{"compound": "WO3", "space_group": "P21/c", "system": "interstitial Ar", "method": "HSE06", "remark": "this charge state isn't settled", "d_min(Ar–O), q = +1 [Å]": 2.36, "d_min(Ar–O), q = 0 [Å]": 2.54, "d_min(Ar–O), q = -2 [Å]": 2.56}